* hexagonal Ti2Co3Si(10-10) surface (space group P63/mmc), 12.4 Å thick layer: r2SCAN density of states within about 0.2 eV of the Fermi level 0.960 states/eV per atom